transition-state theory on optB88-vdW//r²SCAN+rVV10 gives tetrakis(ethylmethylamido)hafnium adsorbed on a full inhibitor layer of ethanol (bound by EtOH + OH* → C2H5O* + H2O; 5.9 per nm²) on amorphous HfO2 surface with an OH density of 6.7 nm⁻² (10 Pa gas pressure, 1.19 nm² cell) (remark: not checked against measurements; crowded by its periodic images; one patch of a glass that a learned potential made; with estimated vibrations) a log10(θ) at adsorption-desorption equilibrium for the intact molecule, 250 °C, reactions ignored of -5.0.